Simulation summary

crystal & space group & theory & lowest plasmon energy (best-conducting or mean polarization) [eV] \\
\hline
Li3Sn & Fm-3m & r2SCAN, for the best-conducting or the mean polarisation & 2.13 \\